FeLaBC (#129); DFT-r2SCAN; main component V$_{zz}$ of the EFG tensor at B: -1.84 ×10²¹ V/m²; EFG asymmetry (B): 0.00; magnitude of e²qQ/h at the B site: 1.80 MHz; highest zero-field quadrupole resonance frequency of the B nuclei: 0.902 MHz; main component V$_{zz}$ of the EFG tensor at C: -2.40 ×10²¹ V/m²; EFG asymmetry (C): 0.00
AlCoFeSi (#47); DFT-r2SCAN; main component V$_{zz}$ of the EFG tensor at Fe: -1.29 ×10²¹ V/m²; EFG asymmetry (Fe): 0.82; main component V$_{zz}$ of the EFG tensor at Co: -1.68 ×10²¹ V/m²; EFG asymmetry (Co): 0.07; magnitude of e²qQ/h at the Co site: 17.1 MHz; highest zero-field quadrupole resonance frequency of the Co nuclei: 3.66 MHz
PuBrCl$_3$ (#63); r2SCAN+rVV10; main component V$_{zz}$ of the EFG tensor at Br: 11.7 ×10²¹ V/m²; EFG asymmetry (Br): 0.70; magnitude of e²qQ/h at the Br site: 87.5 MHz; highest zero-field quadrupole resonance frequency of the Br nuclei: 47.2 MHz
RhNiF$_4$ (#2); r2SCAN+U; main component V$_{zz}$ of the EFG tensor at Ni: 1.62 ×10²¹ V/m²; EFG asymmetry (Ni): 0.17; magnitude of e²qQ/h at the Ni site: 6.35 MHz; highest zero-field quadrupole resonance frequency of the Ni nuclei: 3.19 MHz; main component V$_{zz}$ of the EFG tensor at Rh: -13.5 ×10²¹ V/m²; EFG asymmetry (Rh): 0.31
Ba$_6$SbAs$_2$I$_3$ (#12); r2SCAN+rVV10; main component V$_{zz}$ of the EFG tensor at Sb: 4.74 ×10²¹ V/m²; EFG asymmetry (Sb): 0.03; magnitude of e²qQ/h at the Sb site: 62.2 MHz; highest zero-field quadrupole resonance frequency of the Sb nuclei: 18.7 MHz; main component V$_{zz}$ of the EFG tensor at As: 3.01 ×10²¹ V/m²; EFG asymmetry (As): 0.02
CuNa$_2$RbS$_2$ (#139); r2SCAN+rVV10; main component V$_{zz}$ of the EFG tensor at Rb: 2.82 ×10²¹ V/m²; EFG asymmetry (Rb): 0.00; magnitude of e²qQ/h at the Rb site: 9.12 MHz; highest zero-field quadrupole resonance frequency of the Rb nuclei: 4.56 MHz; main component V$_{zz}$ of the EFG tensor at Na: 0.38 ×10²¹ V/m²; EFG asymmetry (Na): 0.01
MgMnF6 (P-31c); r2SCAN+U; main component V$_{zz}$ of the EFG tensor at Mg: -0.47 ×10²¹ V/m²; EFG asymmetry (Mg): 0.00; magnitude of e²qQ/h at the Mg site: 2.26 MHz; highest zero-field quadrupole resonance frequency of the Mg nuclei: 0.677 MHz; main component V$_{zz}$ of the EFG tensor at Mn: -0.25 ×10²¹ V/m²; EFG asymmetry (Mn): 0.00
Hf$_2$ZnSrN$_4$ (#63); DFT-r2SCAN; main component V$_{zz}$ of the EFG tensor at Sr: -3.88 ×10²¹ V/m²; EFG asymmetry (Sr): 0.58; magnitude of e²qQ/h at the Sr site: 28.6 MHz; highest zero-field quadrupole resonance frequency of the Sr nuclei: 4.63 MHz; main component V$_{zz}$ of the EFG tensor at Zn: -3.05 ×10²¹ V/m²; EFG asymmetry (Zn): 0.65
Ca3PdGa3Sn2 (P-62m); DFT-r2SCAN; main component V$_{zz}$ of the EFG tensor at Sn: -25.5 ×10²¹ V/m²; EFG asymmetry (Sn): 0.00
SrNbNiAs2 (I-4m2, No. 119); DFT-r2SCAN; main component V$_{zz}$ of the EFG tensor at As: 10.3 ×10²¹ V/m²; EFG asymmetry (As): 0.60; magnitude of e²qQ/h at the As site: 77.7 MHz; highest zero-field quadrupole resonance frequency of the As nuclei: 41.1 MHz
RhPdTeO$_6$ (#163); DFT-r2SCAN; main component V$_{zz}$ of the EFG tensor at Rh: -5.35 ×10²¹ V/m²; EFG asymmetry (Rh): 0.29; main component V$_{zz}$ of the EFG tensor at Te: 6.14 ×10²¹ V/m²; EFG asymmetry (Te): 0.72; main component V$_{zz}$ of the EFG tensor at O: -14.6 ×10²¹ V/m²; EFG asymmetry (O): 0.42
GaNi$_4$Mn (#12); DFT-r2SCAN; main component V$_{zz}$ of the EFG tensor at Mn: -1.72 ×10²¹ V/m²; EFG asymmetry (Mn): 0.81; magnitude of e²qQ/h at the Mn site: 13.8 MHz; highest zero-field quadrupole resonance frequency of the Mn nuclei: 3.75 MHz; main component V$_{zz}$ of the EFG tensor at Ga: -0.92 ×10²¹ V/m²; EFG asymmetry (Ga): 0.10
Ca2Fe2CP2 (C2/m); DFT-r2SCAN; main component V$_{zz}$ of the EFG tensor at Ca: 1.27 ×10²¹ V/m²; EFG asymmetry (Ca): 0.92; magnitude of e²qQ/h at the Ca site: 1.25 MHz; highest zero-field quadrupole resonance frequency of the Ca nuclei: 0.244 MHz; main component V$_{zz}$ of the EFG tensor at Fe: -1.73 ×10²¹ V/m²; EFG asymmetry (Fe): 0.70
AlZn$_6$AgBa$_2$ (#12); DFT-r2SCAN; main component V$_{zz}$ of the EFG tensor at Al: 1.13 ×10²¹ V/m²; EFG asymmetry (Al): 0.40; magnitude of e²qQ/h at the Al site: 4.00 MHz; highest zero-field quadrupole resonance frequency of the Al nuclei: 1.16 MHz
Fr2AgBiCl6 (Fm-3m, No. 225); r2SCAN+rVV10; main component V$_{zz}$ of the EFG tensor at Fr: 0.00 ×10²¹ V/m²; main component V$_{zz}$ of the EFG tensor at Ag: 0.00 ×10²¹ V/m²; main component V$_{zz}$ of the EFG tensor at Bi: 0.00 ×10²¹ V/m²; main component V$_{zz}$ of the EFG tensor at Cl: 12.0 ×10²¹ V/m²; EFG asymmetry (Cl): 0.00; magnitude of e²qQ/h at the Cl site: 23.7 MHz
Rb2GeTe3O12 (R-3m); DFT-r2SCAN; main component V$_{zz}$ of the EFG tensor at Rb: 0.88 ×10²¹ V/m²; EFG asymmetry (Rb): 0.00; magnitude of e²qQ/h at the Rb site: 2.83 MHz; highest zero-field quadrupole resonance frequency of the Rb nuclei: 1.42 MHz; main component V$_{zz}$ of the EFG tensor at Ge: -0.88 ×10²¹ V/m²; EFG asymmetry (Ge): 0.00